According to DD-PBE0, H_i in a melt-quenched a-InGaZnO4 model, dT/dt = -3 K/ps during the quench (E_F at CBM, ½H2 as reference state, 168-atom structure no. 8) (remark: a learned potential made the glass; not checked against measurements) has a formation energy of the energetically most favourable site, charge +1 of -0.56 eV and a defect formation energy at the lowest-energy site (q = -1, only the hydride counted for q = -1) of 0.24 eV.